DFT results

compound & symmetry & case & theory & chemical isomer shift of Ir relative to iridium metal [mm/s] \\
\hline
BaIrIn5 & P4/mmm & 193Ir Mössbauer spectrum & r²SCAN & -0.64 \\